Task: estimate the r2SCAN result for a Co_Ni center in NiTiP [Pnma, #62] (sublattice concentration 1/8).
Answer: lattice constant a 6.033 Å, unit-cell parameter b 3.553 Å, unit-cell parameter c 6.868 Å, average nearest-neighbor distance at the 4-coordinate dopant site 2.258 Å and change in average atomic volume -0.316 %

Q: What does r2SCAN give for Au substituting for Pb (site 3 of 5) in Pb5CdSe3Te3 [Pmm2] (1 in 10)?
A: The lattice constant a is 4.421 Å, the unit-cell parameter b is 6.160 Å, the unit-cell parameter c is 13.39 Å, the average nearest-neighbor distance at the 6-coordinate dopant site is 3.010 Å and the change in average atomic volume is -2.848 %.

Task: estimate the r2SCAN result for Tl substituting for Cd (next to 4 Se) in Cd2Zn2Se3Te [Pm] (12.5% Tl).
Answer: lattice constant a 7.060 Å, unit-cell parameter b 4.253 Å, unit-cell parameter c 7.349 Å, average nearest-neighbor distance at the 4-coordinate dopant site 2.841 Å and change in average atomic volume 1.509 %

Q: What does PBEsol give for Lu substituting for Er in Rb2NaErF6 [Fm-3m] (1 in 4)?
A: The lattice constant a is 8.813 Å, the average nearest-neighbor distance at the 6-coordinate dopant site is 2.121 Å and the change in average atomic volume is -0.380 %.

Task: estimate the PBEsol result for a Pd_Co center in InPt6Co [Pmmm, #47] (sublattice concentration 1/4).
Answer: lattice constant a 3.924 Å, unit-cell parameter b 3.925 Å, unit-cell parameter c 7.854 Å, average nearest-neighbor distance at the 12-coordinate dopant site 2.766 Å and change in average atomic volume 0.649 %

Task: estimate the rVV10 result for an As_Te center (next to 3 Sb) in GeSb2Se2Te2 [Cm, #8] (sublattice concentration 1/12).
Answer: lattice constant a 7.256 Å, unit-cell parameter b 4.206 Å, unit-cell parameter c 27.27 Å, average nearest-neighbor distance at the 3-coordinate dopant site 2.772 Å and change in average atomic volume -1.216 %

Q: What does r2SCAN give for Cd7S4Se3 [R3, #146]?
A: The lattice constant a is 10.40 Å and the unit-cell parameter c is 9.635 Å.

Task: estimate the r2SCAN result for Co substituting for Rh (12-fold site) in YRh3P [I4mm] (1 in 15).
Answer: lattice constant a 3.945 Å, unit-cell parameter c 10.38 Å, average nearest-neighbor distance at the 2-coordinate dopant site 2.200 Å and change in average atomic volume -1.071 %

Task: estimate the r2SCAN result for a Te_As center in MgSiPAs [I212121, #24] (sublattice concentration 1/10).
Answer: lattice constant a 5.773 Å, unit-cell parameter b 5.880 Å, unit-cell parameter c 10.53 Å, average nearest-neighbor distance at the 4-coordinate dopant site 2.722 Å and change in average atomic volume 1.230 %

Task: estimate the r2SCAN result for As substituting for S (site 2 of 3) in Ba2Sn3S8 [C2/m] (1 in 16).
Answer: lattice constant a 15.18 Å, unit-cell parameter b 7.729 Å, unit-cell parameter c 6.600 Å, average nearest-neighbor distance at the 2-coordinate dopant site 2.653 Å and change in average atomic volume 1.147 %

Q: What does r2SCAN give for Cr substituting for Nb in Ta2NbWC3 [R3m] (1 in 4)?
A: The lattice constant a is 3.092 Å, the unit-cell parameter c is 30.19 Å, the average nearest-neighbor distance at the 6-coordinate dopant site is 2.174 Å and the change in average atomic volume is -1.087 %.

Q: What does r2SCAN give for Al3Ga2In2P7 [P1, #1]?
A: The lattice constant a is 3.946 Å, the unit-cell parameter b is 5.582 Å and the unit-cell parameter c is 14.26 Å.